First-principles data

GGA-PBEsol gives cubic MgCuBi (#216) (keeping the MgCuSn lattice) (remark: without LO-TO splitting) a maximum zone-center phonon frequency (no LO-TO splitting) of 230 1/cm.